Simulation summary

KNa2Au3Sb2 [#166] by PET-OMAD-S (machine-learned potential) -> volume per atom 26 Å^3/atom
Ga7NP6 [#160] by hybrid DFT (HSE06) -> calculated smallest direct gap 0.432 eV, mh* (harmonic average over directions) 0.264 m₀
Sr4ZnCdP2As2 [Pm] by DFT (r2SCAN) -> mh* (harmonic average over directions) 0.203 m₀, highest Gamma-point phonon wavenumber of the calculated cell 345.1 cm-1
Mg2CdZnSe4 [#160] by SevenNet-l3i5 (machine-learned potential) (remark: without LO-TO splitting) -> top zone-centre optical mode 297 cm-1